G₀W₀@r²SCAN gives Ge3W4S11 (P-3) (start: r²SCAN, carriers: holes) (remark: or more) a mh* (G0W0, heaviest direction) of 50 m0.
G₀W₀@r²SCAN gives ZrNbWO6(AsO4) (P42) (start: r²SCAN, carriers: holes) (remark: or more) a mh* (G0W0, heaviest direction) of 50 m0.